First-principles data

Crystal	Space group	Case	lab value	Functional	Remark	Result
Co2Ni2SiGe3	Pm	-3% uniaxial strain along [010], other dimensions held	-	DFT-r2SCAN	-	DOS within ~0.2 eV of EF 0.338 states/eV per atom
Ge-I	-	-	shear modulus = 54.8 GPa, Young's modulus = 132 GPa, C11 = 129.2 GPa (single crystal, 293 K, ultrasonic), C12 = 49.23 GPa, C44 = 66.8 GPa (single crystal, 298 K)	DFT-PBE	-	DOS within ~0.2 eV of EF 0.026 states/eV per atom; GH 44.86 GPa; Young's modulus E in the Hill approximation 107.5 GPa; elastic modulus C11 103.9 GPa; elastic modulus C12 37.06 GPa; elastic modulus C44 54.65 GPa
Ru5Cu2Al3	P2/m	at 20 GPa	-	DFT-PBE	-	DOS within ~0.2 eV of EF 0.932 states/eV per atom
MnFe7	P2/m	+3% biaxial strain in the (001) plane, other dimensions held	-	DFT-PBE	-	DOS within ~0.2 eV of EF 0.907 states/eV per atom; spin polarization near the Fermi level 34.48 %; maximum site-projected spin moment 2.454 μ_B; average of the two in-plane principal stresses (tension taken as positive) 11.62 GPa
Ba-Al compound BaAl₄	I4/mmm	at 6 GPa	-	optB88-vdW	-	DOS within ~0.2 eV of EF 0.250 states/eV per atom
YNi₂Si₂ (yttrium nickel silicide)	I4/mmm	-	-	DFT-PBEsol	-	DOS within ~0.2 eV of EF 0.607 states/eV per atom
Ga2NP	P3m1	-4.5% biaxial strain in the (0001) plane	-	DFT-PBE	-	DOS within ~0.2 eV of EF 0.099 states/eV per atom; strain energy Es 49.18 meV atom⁻¹; average of the two in-plane principal stresses (tension taken as positive) -11.27 GPa
WAs₂ (tungsten arsenide)	I4/mmm	on the lattice of WSi2	-	LDA (VWN)	-	DOS within ~0.2 eV of EF 0.531 states/eV per atom; ⟨vF⟩ 7.412 10⁵ m/s
NbWS4	-	sheet, +4% biaxial strain in its plane	-	GFN1-xTB (tight binding)	-	DOS within ~0.2 eV of EF 0.939 states/eV per atom; strain energy Es 28.93 meV atom⁻¹; mean in-plane stress (σxx + σyy)/2 (negative in compression) 3.375 N/m
Ag-Cu-Ni-Sn compound Ag₃CuNi₂Sn₂	P4̄m2	-1.6% biaxial strain in the (001) plane	-	DFT-r2SCAN	-	DOS within ~0.2 eV of EF 0.415 states/eV per atom
W₄N₃ (tungsten nitride)	I4/mmm	-	-	DFT-PBE	-	DOS within ~0.2 eV of EF 0.682 states/eV per atom
FeCoB2	P21/m	-	-	DFT-r2SCAN	-	DOS within ~0.2 eV of EF 0.463 states/eV per atom; spin polarization near the Fermi level -58.31 %; maximum site-projected spin moment 1.547 μ_B
La-Ir compound LaIr₅	P6/mmm	-	-	LAK	-	DOS within ~0.2 eV of EF 1.199 states/eV per atom
Ru-Fe-Ni compound Ru₂FeNi	C2/m	+2.4% biaxial strain in the (001) plane	-	DFT-PBEsol	-	DOS within ~0.2 eV of EF 1.225 states/eV per atom; ⟨vF⟩ 3.376 10⁵ m/s; spin polarization near the Fermi level -9.07 %; maximum site-projected spin moment 2.191 μ_B; strain energy Es 16.68 meV atom⁻¹; average of the two in-plane principal stresses (tension taken as positive) 8.932 GPa
ordered GaAs₀.₅Sb₀.₅	R3m	on the lattice of In2AsSb	-	rSCAN	doubtful	DOS within ~0.2 eV of EF 0.054 states/eV per atom
Mn₂NCl	P4̄m2	-	-	DFT-PBEsol	-	DOS within ~0.2 eV of EF 0.665 states/eV per atom; ⟨vF⟩ 2.293 10⁵ m/s; spin polarization near the Fermi level -52.45 %
TiIr₂PtSi₄ (titanium iridium platinum silicide)	Pm	-3% uniaxial strain along [010]	-	PBEsol+SOC	-	DOS within ~0.2 eV of EF 0.477 states/eV per atom
In2NSb	P3m1	-	-	SCAN	-	DOS within ~0.2 eV of EF 0.348 states/eV per atom
PdAuAg2	Pmm2	-3% biaxial strain in the (001) plane	-	r²SCAN+rVV10	doubtful: the k-mesh, or the interpolation on it, may be too coarse	DOS within ~0.2 eV of EF 0.268 states/eV per atom; ⟨vF⟩ 10.17 10⁵ m/s
TeSe	P4/mmm	-0.75% uniaxial strain along [110]	-	LAK	-	DOS within ~0.2 eV of EF 0.548 states/eV per atom; ⟨vF⟩ 14.14 10⁵ m/s
alpha-Zr	P6₃/mmc	at 2 GPa	-	DFT (LDA)	-	DOS within ~0.2 eV of EF 1.024 states/eV per atom
Ge₂InSbTe₅	R3m	-	-	r²SCAN+rVV10	doubtful	DOS within ~0.2 eV of EF 0.201 states/eV per atom
Ir3Ag	Cmmm	-	-	DFT-PBEsol	-	DOS within ~0.2 eV of EF 1.555 states/eV per atom; ⟨vF⟩ 3.185 10⁵ m/s
In₄NAs₃	R3m	-1.2% biaxial strain in the (10-10) plane	-	DFT-PBE	-	DOS within ~0.2 eV of EF 0.089 states/eV per atom